First-principles data

Q: What does SG4 give for cubic aluminum arsenide ((001)-plane biaxial strain: +1.5%)?
A: The calculated smallest direct gap is 1.714 eV.
In experiments on unstrained AlAs (zincblende, F-43m), the smallest direct gap is 2.95 eV (300 K).

Q: What does TPSS give for K2ClBr [P4/mmm]?
A: The calculated smallest direct gap is 5.070 eV.

Q: What does revPBE0 give for Sb2ScAlO6 [R3m, rhombohedral] (+1.5% shear, axes [1-100] and [0001])?
A: The calculated smallest direct gap is 5.233 eV.

Task: estimate the DD-RSH-CAM result for Al2NP [Pmc21, orthorhombic] (at 4 gigapascals).
Answer: calculated smallest direct gap 1.627 eV

Task: estimate the DFT-PBEsol result for AlIrHfBa [F-43m, cubic] (remark: doubtful: the gap is so narrow that the bands may be crossed or inverted).
Answer: calculated smallest direct gap 0.704 eV

Task: estimate the DFT-PBEsol result for ScNa2AsS4 [P2/m, monoclinic].
Answer: calculated smallest direct gap 1.762 eV

Q: What does hybrid DFT (HSE06) give for ScBiS3 [P21/m, monoclinic] (same cell size and shape as BiInS3)?
A: The calculated smallest direct gap is 2.325 eV.

Q: What does GW (G0W0 from r²SCAN) give for Ti2CaSrN4 [P4mm, tetragonal]?
A: The calculated smallest direct gap is 1.979 eV.

Task: estimate the hybrid DFT (HSE06) result for Sc5C3N [P63mc, hexagonal].
Answer: calculated smallest direct gap 0.621 eV

Q: What does TASK give for CdBeSe2 [Cm, monoclinic]?
A: The calculated smallest direct gap is 2.933 eV.

Task: estimate the hybrid DFT (HSE06) result for kesterite SnZnAg2Te4 ((001)-plane biaxial strain: +0.75%).
Answer: calculated smallest direct gap 0.882 eV, energy relative to the unstrained cell -0.068 meV/atom and mean in-plane stress, positive in tension 0.330 GPa

Task: estimate the mBJ result for Ba2MgCdZn2Se6 [C2/m].
Answer: calculated smallest direct gap 2.869 eV